First-principles data

Compound & Space group & System & Theory & Result \\
\hline
Fe2 Ga1 In1 O6 & #164 & - & MACE-MPA-0 (machine-learned potential) & lowest optical phonon at the zone centre (negative if imaginary) 65.88 cm⁻¹ \\
ordered Sc0.6Al0.4N & #71 & - & DFT (LDA) & hole mass (harmonic mean over directions) 0.413 m_e \\
Cs2SnGeCl6 & Pm & - & DFT (PBEsol) & mean electron effective mass 1.54 electron masses \\
InGaAl2N4 & Pm & -1.2% biaxial strain in the (010) plane & PET-MAD-S 1.6 (machine-learned potential) & volume 12 Å³ per atom \\